Computed values

DFT (r2SCAN) predicts that Cu5Pd6Ge [Cmmm] has a Vzz at the Ge nucleus of -1.19 ×10²¹ V/m², a Ge-site field-gradient asymmetry parameter of 0.31, an absolute value of eQV_zz/h at the germanium nucleus of 5.66 MHz and a position of the highest-frequency peak in the germanium NQR spectrum of 0.936 MHz.
DFT (r2SCAN) gives ScNiSb2 [P4/nmm] a Vzz at the Sc nucleus of -1.09 ×10²¹ V/m², a Sc-site field-gradient asymmetry parameter of 0.00, an absolute value of eQV_zz/h at the scandium nucleus of 5.81 MHz, a position of the highest-frequency peak in the scandium NQR spectrum of 1.24 MHz, a Vzz at the Ni nucleus of 1.39 ×10²¹ V/m² and a Ni-site field-gradient asymmetry parameter of 0.00.
DFT (r2SCAN) predicts that Y3Mg3PtCuGa [P-6] has a Vzz at the Y nucleus of 4.86 ×10²¹ V/m², an Y-site field-gradient asymmetry parameter of 0.06, a Vzz at the Mg nucleus of -0.17 ×10²¹ V/m², a Mg-site field-gradient asymmetry parameter of 0.95, an absolute value of eQV_zz/h at the magnesium nucleus of 0.839 MHz and a position of the highest-frequency peak in the magnesium NQR spectrum of 0.224 MHz.
DFT (r2SCAN) gives Pt2Ca4Sr [P21/m] a Vzz at the Sr nucleus of 3.60 ×10²¹ V/m², a Sr-site field-gradient asymmetry parameter of 0.77, an absolute value of eQV_zz/h at the strontium nucleus of 26.6 MHz and a position of the highest-frequency peak in the strontium NQR spectrum of 4.21 MHz.